Computed values

Calculations on CaMoN2 (No. 194) with HSE yield a computed band gap of 0.56 eV.
With rev-vdW-DF2, we obtain for SrRhGe3 (No. 107) (at 2.5 GPa) a computed band gap of 0.00 eV.